At the r2SCAN level, ScCuLa₂S₅ in Pnma, orthorhombic shows an enthalpy of formation of -2.1 eV per atom. According to r2SCAN+rVV10, RuRb₂I₂Cl₄ in C2/m, monoclinic has a Ru spin moment magnitude (with SOC) of 1.33 μ_B. At the r2SCAN level, MnCrYbP₂ in I-4m2, tetragonal shows a wavelength at the reflectance minimum of 480 nm and a reflectance at the dip minimum of 39 %. At the r2SCAN level, InCuNiSr in R3m, rhombohedral shows a compression modulus of 58 GPa. According to r2SCAN, Ir₂RuLa₆ in P2₁/c, monoclinic has a calculated energy band gap of 0.0 eV. At the r2SCAN level, InPd₂Ba in R-3m, rhombohedral shows an imaginary part of the interband dielectric function at 3 eV of 6.5 and an imaginary part of the interband dielectric function at 5 eV of 3.9. At the r2SCAN level, GaPt₅Mg₂ in Pbam, orthorhombic shows a free-carrier plasma energy without interband screening of 3.74 eV, a lowest of the three principal unscreened plasma energies of 3.52 eV, a lowest plasmon frequency of 17.94 eV, a plasmonic FOM (−Re ε/Im ε) at 633 nm of 0.26, a solar absorptance of an opaque sample of 36 % and a fraction of daylight transmitted by a 10-nm-thick film of 15 %. At the r2SCAN level, Nb₃CuRbCl₉ in P-1, triclinic shows a second-order elastic constant C24 of -3.2 GPa, a second-order elastic constant C25 of 1.8 GPa, a second-order elastic constant C26 of -5.0 GPa, a second-order elastic constant C34 of 3.1 GPa, a second-order elastic constant C35 of 0.8 GPa and a second-order elastic constant C36 of 1.5 GPa. At the r2SCAN level, Ga₂ZnRh₄Mn in P4/mmm, tetragonal shows a second-order elastic constant C11 of 337 GPa, a second-order elastic constant C12 of 113 GPa, a second-order elastic constant C13 of 160 GPa, a second-order elastic constant C33 of 292 GPa, a second-order elastic constant C44 of 113 GPa and a second-order elastic constant C66 of 67.8 GPa. At the r2SCAN level, AlNi₅ in P-62m, hexagonal shows a Vzz(Al) of 0.42 ×10²¹ V/m², a quadrupole asymmetry parameter for aluminum of 0.00, a magnitude of CQ(Al) of 1.48 MHz and a highest ν_NQR(Al) of 0.444 MHz. According to r2SCAN, Pt₄Pd₃Ir in I4/mmm, tetragonal has a free-carrier plasma energy without interband screening of 5.83 eV, a lowest of the three principal unscreened plasma energies of 5.37 eV, a plasmonic FOM (−Re ε/Im ε) at 633 nm of 1.0, a solar absorptance of an opaque sample of 19 %, a fraction of daylight transmitted by a 10-nm-thick film of 16 % and a width of the energy range where the principal components of Re ε differ in sign of 0.00 eV. At the r2SCAN+rVV10 level, Pu₂ThRb₃Se₆ in C2/m, monoclinic shows a calculated full band gap of the gapped spin channel of 2.94 eV. According to r2SCAN, ScCuOS in R-3m, rhombohedral has a compression modulus of 133 GPa. According to r2SCAN+rVV10, In₂LaSb in P4/mmm, tetragonal has a La 5d projected DOS at the Fermi level (states/eV per La atom) of 0.53, a La 4f projected DOS at the Fermi level (states/eV per La atom) of 0.15, an In 5s projected DOS at the Fermi level (states/eV per In atom) of 0.10, an In 5p projected DOS at the Fermi level (states/eV per In atom) of 0.34, a Sb 5s projected DOS at the Fermi level (states/eV per Sb atom) of 0.044 and a Sb 5p projected DOS at the Fermi level (states/eV per Sb atom) of 0.37. At the r2SCAN level, Pd₂Ni₃Nb in Cmmm, orthorhombic (remark: metallic, and in good metals electrons carry most of the heat) shows a K/μ of 2.52, a longitudinal elastic wave velocity (vl) of 5.60 km/s, a shear sound velocity of 2.85 km/s, an average sound speed v_avg of 3.20 km/s, a Debye temperature TD of 404 K and a κph,min of 1.1 W/mK. According to r2SCAN shifted to the HSE06 gap, copper(II) fluoride in Pbca, orthorhombic has an absorption threshold for vertical transitions at α = 1 μm⁻¹ of 5.02 eV, a calculated onset energy in excess of the band gap Eg of 0.06 eV, an absorption threshold for vertical transitions at α = 10 μm⁻¹ of 5.06 eV, a direct optical absorption coefficient α at λ = 589 nm of 0.00 per μm and an ideal PCE at 0.5 μm absorber thickness (direct transitions only) of 0.0 %. According to r2SCAN, Al₂Au₂AgCu₂ in C2/m, monoclinic has an average Cu Bader charge of -0.61 e, an average Ag Bader charge of -0.22 e, an average Au Bader charge of -1.00 e and an average Al Bader charge of 1.72 e. According to r2SCAN, ZnNa₆F₁₂ in R-3, rhombohedral has a m(Zn) of 0.27 μ_B. At the r2SCAN level, InTaRh₂ in Pmmm, orthorhombic shows a R at λ = 450 nm of 46 %, a R at λ = 550 nm of 49 %, a R at λ = 633 nm of 48 % and a R at λ = 650 nm of 49 %. At the r2SCAN+rVV10 level, C₈H₁₈Cl₃O₅Pr in P-1, triclinic shows an electron effective mass of 38.00 mₑ. According to r2SCAN, LiSi2As3 in Cc has an electron effective mass of 0.33 mₑ. According to HSE06, FeF4 in P21/c has a calculated minimum direct energy gap of 3.35 eV. According to HSE06, vacancy-ordered double perovskite potassium hexachlorotitanate in Fm-3m, cubic has a calculated energy band gap of 3.4 eV. According to r2SCAN+rVV10, RbKAgCl3 in P21/m has an average Bader volume per Rb atom of 27.8 Å³, an average Bader volume per K atom of 20.7 Å³, an average Bader volume per Ag atom of 21.7 Å³ and an average Bader volume per Cl atom of 34.8 Å³.